First-principles data

## Co₄Ni₃Ga (I4/mmm)
MACE-MPA-0 (machine-learned potential) results
E_f: -0.05 eV/atom

## YMn2GeSi (I4mm)
MACE-MPA-0 (machine-learned potential) results
E_f: -0.59 eV/atom

## In₃Al₂N₃Sb₂ (Imm2)
DFT (PBEsol) results
E_f: -0.04 eV/atom

## CrTi₂HfN₄ (Cmmm)
DFT (PBEsol) results
E_f: -1.58 eV/atom

## Ir2Rh3Ag (P3m1)
r2SCAN meta-GGA results
E_f: 0.13 eV/atom

## ZnSiSb2 (Pna21)
HSE06 hybrid DFT results
E_f: -0.02 eV/atom

## CdSc2SnO6 (R3)
DFT (PBEsol) results
E_f: -2.55 eV/atom

## Hg₂CdTe₃ (I4/mmm)
DFT-LDA results
remark: doubtful: it includes the strain energy of another functional's geometry
E_f: -0.11 eV/atom

## ScBi2Se4 (R-3m)
BEEF-vdW results
remark: doubtful: it includes the strain energy of another functional's geometry
E_f: -0.70 eV/atom

## NiZnAs (F-43m)
MS1 results
remark: doubtful: it includes the strain energy of another functional's geometry
E_f: -0.25 eV/atom

## V6NiSi (Pm-3)
DFT-LDA results
remark: doubtful: it includes the strain energy of another functional's geometry
E_f: -0.30 eV/atom

## ZrSnSe₂Te₂ (P2/m)
HSE06+D3(BJ) results
E_f: -0.74 eV/atom

## NiSbSn (R-3m)
r2SCAN meta-GGA results
remark: doubtful: it includes the strain energy of another functional's geometry
E_f: -0.05 eV/atom

## Cs2NaP (P63/mmc)
DFT-LDA results
remark: doubtful: it relaxed to a cell whose proportions differ from the given one's by over 8%
E_f: -0.33 eV/atom

## Ir₃PtAl₄ (R3̄m)
HSE06 hybrid DFT results
remark: doubtful: it includes the strain energy of another functional's geometry
E_f: -1.09 eV/atom

## MgMnCuPt (F4̄3m)
MACE-MPA-0 (machine-learned potential) results
remark: not the ground state
E_f: -0.34 eV/atom

## NaInSnTe4 (I-4)
r2SCAN meta-GGA results
E_f: -0.50 eV/atom

## NaSeO₄ (P1̄)
DFT (PBEsol) results
E_f: -0.97 eV/atom

## Ag₃PSe₄ (P4̄3m)
HSE06 hybrid DFT results
E_f: -0.15 eV/atom

## Cs₄Mg₂SnSi (Amm2)
WC results
E_f: -0.08 eV/atom

## CoGe2 (I4/mmm)
RPA@r²SCAN results
E_f: 0.29 eV/atom

## BaSrIn2 (R3m)
MACE-MPA-0 (machine-learned potential) results
E_f: -0.34 eV/atom

## IrRh₂Fe₃Pd₂ (Fmmm)
MACE-MPA-0 (machine-learned potential) results
E_f: 0.00 eV/atom

## Ti₆Bi₂O (C2/m)
DFT-LDA results
remark: doubtful: it includes the strain energy of another functional's geometry
E_f: -0.75 eV/atom